r²SCAN+rVV10 predicts that monoclinic SnCl4·3H2O (P2_1/c) has a ⟨V_Bader⟩(Sn) of 11.7 Å3, a ⟨V_Bader⟩(O) of 17.3 Å3, a ⟨V_Bader⟩(H) of 1.9 Å3 and a ⟨V_Bader⟩(Cl) of 31.1 Å3. DFT-r2SCAN gives trigonal CaLaNi2P2 (P-3m1) a ⟨V_Bader⟩(Ca) of 13.2 Å3, a ⟨V_Bader⟩(La) of 20.6 Å3, a ⟨V_Bader⟩(Ni) of 15.7 Å3 and a ⟨V_Bader⟩(P) of 22.7 Å3. DFT-r2SCAN gives triclinic Y12SnSi4S28 (P1) a ⟨V_Bader⟩(Y) of 14.6 Å3, a ⟨V_Bader⟩(Sn) of 13.8 Å3, a ⟨V_Bader⟩(Si) of 5.3 Å3 and a ⟨V_Bader⟩(S) of 26.9 Å3. DFT-r2SCAN gives B20 FeSi a ⟨V_Bader⟩(Fe) of 10.8 Å3 and a ⟨V_Bader⟩(Si) of 11.2 Å3. r²SCAN+rVV10 predicts that orthorhombic ordered Hg0.5Cd0.5Te (Pbcn) has a ⟨V_Bader⟩(Hg) of 29.6 Å3, a ⟨V_Bader⟩(Cd) of 23.2 Å3 and a ⟨V_Bader⟩(Te) of 39.8 Å3. DFT-r2SCAN predicts that EuAmV2O8 (I-4m2) has a ⟨V_Bader⟩(Eu) of 14.9 Å3, a ⟨V_Bader⟩(Am) of 16.4 Å3, a ⟨V_Bader⟩(V) of 7.5 Å3 and a ⟨V_Bader⟩(O) of 15.4 Å3. DFT-r2SCAN predicts that orthorhombic LaRu2Al3 (Cmcm) has a ⟨V_Bader⟩(La) of 23.2 Å3, a ⟨V_Bader⟩(Ru) of 28.8 Å3 and a ⟨V_Bader⟩(Al) of 10.2 Å3. DFT-r2SCAN predicts that monoclinic Sc2Hf3TaN6 (C2/m) has a ⟨V_Bader⟩(Sc) of 8.6 Å3, a ⟨V_Bader⟩(Hf) of 10.8 Å3, a ⟨V_Bader⟩(Ta) of 12.1 Å3 and a ⟨V_Bader⟩(N) of 12.3 Å3. r²SCAN+U gives monoclinic TlCu2F4 (C2/c) a ⟨V_Bader⟩(Tl) of 26.3 Å3, a ⟨V_Bader⟩(Cu) of 12.2 Å3 and a ⟨V_Bader⟩(F) of 13.2 Å3. r²SCAN+rVV10 gives monoclinic C13H16O4 (P2_1) a ⟨V_Bader⟩(C) of 8.6 Å3, a ⟨V_Bader⟩(H) of 6.5 Å3 and a ⟨V_Bader⟩(O) of 15.6 Å3. DFT-r2SCAN predicts that monoclinic Sc6BS5 (C2/m) has a ⟨V_Bader⟩(Sc) of 10.6 Å3, a ⟨V_Bader⟩(B) of 21.4 Å3 and a ⟨V_Bader⟩(S) of 24.7 Å3. DFT-r2SCAN predicts that orthorhombic PdAgZn5 (Imma) has a ⟨V_Bader⟩(Pd) of 17.9 Å3, a ⟨V_Bader⟩(Ag) of 19.5 Å3 and a ⟨V_Bader⟩(Zn) of 14.2 Å3. DFT-r2SCAN gives tetragonal HfRh2Si2 (I4/mmm) a ⟨V_Bader⟩(Hf) of 14.1 Å3, a ⟨V_Bader⟩(Rh) of 17.7 Å3 and a ⟨V_Bader⟩(Si) of 12.8 Å3. r²SCAN+rVV10 gives monoclinic AlI2Cl (Cm) a ⟨V_Bader⟩(Al) of 6.3 Å3, a ⟨V_Bader⟩(I) of 50.5 Å3 and a ⟨V_Bader⟩(Cl) of 38.4 Å3. DFT-r2SCAN predicts that monoclinic Mn2Au5 (C2/m) has a ⟨V_Bader⟩(Mn) of 11.2 Å3 and a ⟨V_Bader⟩(Au) of 19.1 Å3. DFT-r2SCAN gives hexagonal Pd6Ge2As (P-62m) a ⟨V_Bader⟩(Pd) of 16.0 Å3, a ⟨V_Bader⟩(Ge) of 13.5 Å3 and a ⟨V_Bader⟩(As) of 13.9 Å3. r²SCAN+rVV10 predicts that orthorhombic Cs2ZrP2 (Ibam) has a ⟨V_Bader⟩(Cs) of 41.2 Å3, a ⟨V_Bader⟩(Zr) of 16.0 Å3 and a ⟨V_Bader⟩(P) of 43.6 Å3. r²SCAN+U gives LiPbNpCl6 (P-31c) a ⟨V_Bader⟩(Li) of 3.8 Å3, a ⟨V_Bader⟩(Pb) of 24.8 Å3, a ⟨V_Bader⟩(Np) of 21.2 Å3 and a ⟨V_Bader⟩(Cl) of 33.7 Å3. r²SCAN+rVV10 gives rhombohedral PuHI2 (R3m) a ⟨V_Bader⟩(Pu) of 20.3 Å3, a ⟨V_Bader⟩(H) of 7.8 Å3 and a ⟨V_Bader⟩(I) of 41.4 Å3. DFT-r2SCAN gives Y4CoAg3 (P4/mmm) a ⟨V_Bader⟩(Y) of 16.9 Å3, a ⟨V_Bader⟩(Co) of 25.6 Å3 and a ⟨V_Bader⟩(Ag) of 29.7 Å3. DFT-r2SCAN predicts that monoclinic FeCoPd3 (P2_1/m) has a ⟨V_Bader⟩(Fe) of 10.7 Å3, a ⟨V_Bader⟩(Co) of 11.2 Å3 and a ⟨V_Bader⟩(Pd) of 15.6 Å3. DFT-r2SCAN gives tetragonal Y5Sc4 (I4/mmm) a ⟨V_Bader⟩(Y) of 30.1 Å3 and a ⟨V_Bader⟩(Sc) of 26.1 Å3. DFT-r2SCAN predicts that orthorhombic FeCo3Ge (Cmcm) has a ⟨V_Bader⟩(Fe) of 10.3 Å3, a ⟨V_Bader⟩(Co) of 11.2 Å3 and a ⟨V_Bader⟩(Ge) of 13.3 Å3. DFT-r2SCAN predicts that orthorhombic ScZr3 (Imm2) has a ⟨V_Bader⟩(Sc) of 14.2 Å3 and a ⟨V_Bader⟩(Zr) of 26.8 Å3.